5-layer stack of WSe2 in AbA CaC BcB CbC BcB stacking, bottom-up stacking notation, uppercase anions by rev-vdW-DF2 with spin-orbit coupling (remark: not checked against measurements) -> conduction band edge Ec at 0.56 of the Γ–K distance from the zone center, relative to the vacuum level on the upper side -4.086 eV, layer-projected weight of the conduction band minimum (CBM) on layer 1 from the bottom 6 %, layer-projected weight of the conduction band minimum (CBM) on layer 2 from the bottom 23 %, layer-projected weight of the conduction band minimum (CBM) on layer 3 from the bottom 43 %, layer-projected weight of the conduction band minimum (CBM) on layer 4 from the bottom 18 %, layer-projected weight of the conduction band minimum (CBM) on layer 5 from the bottom 10 %
5-layer stack of MoS2 in AbA CaC AcA BaB AbA stacking, bottom-up stacking notation, uppercase anions by rev-vdW-DF2 with spin-orbit coupling (remark: not checked against measurements) -> conduction band edge Ec at 0.53 of the Γ–K distance from the zone center, relative to the vacuum level on the upper side -4.568 eV, layer-projected weight of the conduction band minimum (CBM) on layer 1 from the bottom 2 %, layer-projected weight of the conduction band minimum (CBM) on layer 2 from the bottom 11 %, layer-projected weight of the conduction band minimum (CBM) on layer 3 from the bottom 27 %, layer-projected weight of the conduction band minimum (CBM) on layer 4 from the bottom 43 %, layer-projected weight of the conduction band minimum (CBM) on layer 5 from the bottom 17 %
a 5-layer stack of WS2 in AbA CaC BcB CbC BcB stacking, sites lettered from the bottom, anions in capitals by rev-vdW-DF2 with spin-orbit coupling (remark: not checked against measurements) -> conduction band edge Ec at 0.53 of the Γ–K distance from the zone center, relative to the vacuum level on the upper side -4.356 eV, layer-projected weight of the conduction band minimum (CBM) on layer 1 from the bottom 5 %, layer-projected weight of the conduction band minimum (CBM) on layer 2 from the bottom 21 %, layer-projected weight of the conduction band minimum (CBM) on layer 3 from the bottom 45 %, layer-projected weight of the conduction band minimum (CBM) on layer 4 from the bottom 18 %, layer-projected weight of the conduction band minimum (CBM) on layer 5 from the bottom 12 %